Calculated properties

crystal  symmetry  system  theory  remark  strain energy [meV per atom]  axial stress under uniaxial loading (tensile positive) [GPa]
monoclinic Hf2PtSe3Te3  Cm  -2% uniaxial strain along [010]  rVV10  -  3.074  -1.796
monoclinic Se2Te  C2  -1.6% uniaxial strain along [010]  rVV10  doubtful: it relaxed to a cell whose proportions differ from the given one's by over 8%  0.522  -0.381